DFT results

| crystal | symmetry | functional | remark | result |
|---|---|---|---|---|
| BiPbO2F | No. 129 | optB86b-vdW | - | ρ 8.77 g/cm³; energy relative to competing phases 67 meV atom⁻¹ |
| Al5Tc2 | No. 12 | r²SCAN | the magnetic order is undecided | magnetization M 0.13 μB per atom |
| BaAg2O2 | No. 141 | PBE | - | formation energy from the elements -1.14 eV per atom |
| LiNa7 | No. 187 | r²SCAN | - | formation energy from the elements 0.02 eV per atom |
| ScZrGe2 | Amm2 | PBE | - | ρ 6.11 g/cm³; energy relative to competing phases 3 meV atom⁻¹; crystal binding energy relative to isolated atoms 5.26 eV per atom; total DOS at the Fermi energy 0.39 per eV per atom |
| Cs2HgSnPo4 | I-42m | r2SCAN+rVV10 | - | ρ 7.20 g/cm³; energy relative to competing phases -6 meV atom⁻¹; crystal binding energy relative to isolated atoms 2.52 eV per atom |
| KNa2Cu3Te3 | P-6m2 | r2SCAN+rVV10 | - | computed E_gap 1.08 eV |
| Ti3PdO | Pm-3m | PBE | - | magnetization M 0.15 μB per atom |
| GaMnRh2 | No. 225 | r²SCAN | - | compression modulus 199 GPa |
| TlNa3SiO4 | No. 2 | r²SCAN | - | magnetization M 0.00 μB per atom |
| EuB4O7 | No. 5 | r²SCAN | the magnetic order is undecided | magnetization M 0.58 μB per atom |
| CoCuRbF7 | No. 2 | r2SCAN+U | - | ρ 4.18 g/cm³; energy relative to competing phases 7 meV atom⁻¹ |